First-principles data

* ZrW3N4 (C2/m): PET-OMat-S (machine-learned potential) bulk modulus B 293 GPa
* Pb7S4Se3 (R3m, no. 160): AM05 (remark: doubtful: the gap is so narrow that the bands may be inverted) CBM effective mass 0.12 m₀
* ordered Hf0.5Ti0.5B (Pmc2_1, no. 26), (001) biaxial strain, ε = -4.5%: DFT (PBEsol) maximum first-shell Hf–neighbour separation r_max 2.497 angstrom, strain perpendicular to the (001) plane 2.593 %
* ordered In0.5Ga0.5S (P-6m2, no. 187): PBE+D3(BJ) bulk modulus B 32 GPa